[RPBE] Si_Al at the IrAl(110)/α-quartz SiO₂(0001) coincidence interface with O-terminated SiO₂, area per solute 1.27 nm², supercell with 10:6 surface cells, rotation angle 0°, in-plane strains in SiO₂ of 1.4% and -0.6% (remark: not checked against measurements; an idealized interface, with no sites tried inside the SiO2; the partner has distorted): E_seg,min (from a substitutional site in bulk IrAl, negative if bound) = -1.22 eV